Calculated properties

FrK₂NbO₄ (I-42m) | PET-MAD-S 1.6 (machine-learned potential) (remark: without LO-TO splitting) | highest-frequency Γ mode without LO–TO splitting: 778 cm⁻¹
Rb₂HgSnSe₄ (I-42m) | GGA-PBEsol (remark: without LO-TO splitting) | highest-frequency Γ mode without LO–TO splitting: 231 cm⁻¹